First-principles data

We ran ωB97M-V//ωB97X-D3(BJ) on H atom loss from gaseous AlH2(SiH3) to form AlH(SiH3) (remark: not checked against measurements) and found that its BDE(0 K) is 3.54 eV.

When the gas-phase dissociation Hf(OiPr)2 → Hf(OiPr) + OiPr is calculated with r²SCAN-D4//ωB97X-D3(BJ) (remark: not checked against measurements), the BDE(0 K) is 4.93 eV.

When the gas-phase dissociation BF3(thf) → BF2(thf) + F (thf: tetrahydrofuran) is calculated with PBE0-D3(BJ)//ωB97X-D3(BJ) (remark: not checked against measurements), the BDE(0 K) is 7.22 eV.

When the gas-phase dissociation Ga(tBu)2 → Ga(tBu) + tBu is calculated with B2GP-PLYP-D3(BJ)//ωB97X-D3(BJ) (remark: not checked against measurements), the BDE(0 K) is 1.02 eV.

We ran B2GP-PLYP-D3(BJ)//ωB97X-D3(BJ) on the gas-phase dissociation IrCp(CNMe) → IrCp + CNMe (CNMe: methyl isocyanide) (remark: not checked against measurements; a ground state's spin is unsure) and found that its BDE(0 K) is 3.10 eV.

We ran r²SCAN-D4//ωB97X-D3(BJ) on the gas-phase dissociation TiCp(NH2)2 → TiCp(NH2) + NH2 (remark: not checked against measurements) and found that its BDE(0 K) is 3.82 eV.

We ran ωB97M-V//ωB97X-D3(BJ) on the gas-phase dissociation RuCp(allyl)(CO) → RuCp(CO) + allyl (remark: not checked against measurements) and found that its BDE(0 K) is 3.57 eV.

We ran PBE0-D3(BJ)//ωB97X-D3(BJ) on the gas-phase dissociation GeMe3(OiPr) → GeMe3 + OiPr (remark: not checked against measurements) and found that its BDE(0 K) is 3.87 eV.

When Br atom loss from gaseous SOBr to form SO is calculated with PBE0-D3(BJ)//ωB97X-D3(BJ) (remark: not checked against measurements), the BDE(0 K) is 1.91 eV.

When the gas-phase dissociation IrCp(C2H4)2 → IrCp(C2H4) + C2H4 is calculated with ωB97M-V//ωB97X-D3(BJ) (remark: not checked against measurements), the BDE(0 K) is 2.12 eV.

When Cl atom loss from gaseous SiCl(NH2) to form Si(NH2) is calculated with r²SCAN-D4//ωB97X-D3(BJ) (remark: not checked against measurements), the BDE(0 K) is 4.47 eV.

When the gas-phase dissociation TeCl(SMe) → Te(SMe) + Cl is calculated with ωB97M-V//ωB97X-D3(BJ) (remark: not checked against measurements), the BDE(0 K) is 2.60 eV.

We ran ωB97M-V//ωB97X-D3(BJ) on the gas-phase dissociation InCl(OtBu) → InCl + OtBu (remark: not checked against measurements) and found that its BDE(0 K) is 1.15 eV.

When the gas-phase dissociation AlMe2(O2CH) → AlMe2 + O2CH is calculated with r²SCAN-D4//ωB97X-D3(BJ) (remark: not checked against measurements), the BDE(0 K) is 5.66 eV.

When bond scission in a free Sn(NCO)4 molecule to form Sn(NCO)3 and NCO is calculated with r²SCAN-D4//ωB97X-D3(BJ) (remark: not checked against measurements), the BDE(0 K) is 3.30 eV.

When H atom loss from gaseous SiH3F to form SiH2F is calculated with PBE0-D3(BJ)//ωB97X-D3(BJ) (remark: not checked against measurements), the BDE(0 K) is 3.78 eV.